Al3Ga4N4As3 [Imm2]; MACE-MPA-0 (machine-learned potential) (remark: doubtful: it relaxed to a cell whose proportions differ from the given one's by over 8%); volume 15.7 Å³ per atom
Ca6HfS8 [Fm-3m], +3% uniaxial strain along [111], other dimensions held; r2SCAN; hole mass (harmonic mean over directions) 0.697 m_e; energy relative to the unstrained cell 6.227 meV/atom; uniaxial stress, positive in tension 2.842 GPa
Cs4Ag2PBi [Amm2]; MS0; volume 40.4 Å³ per atom
Ti$_3$V$_3$CN$_5$ [P3m1]; TASK; density of states within about 0.4 eV of the Fermi level 0.561 states/eV per atom
W$_4$IrRh$_3$ [Fmm2]; PBEsol; volume 14.5 Å³ per atom
Cr$_3$NbHf$_2$N$_6$ [P3m1], P = 2.5 GPa; PBEsol; change in volume -0.862 %
CoFe$_2$Si [Fm-3m]; LDA (remark: doubtful: it includes the strain energy of another functional's geometry); formation energy -0.32 eV per atom
BaSrMgLaTe$_4$ [P2/m]; PBEsol; volume 33.6 Å³ per atom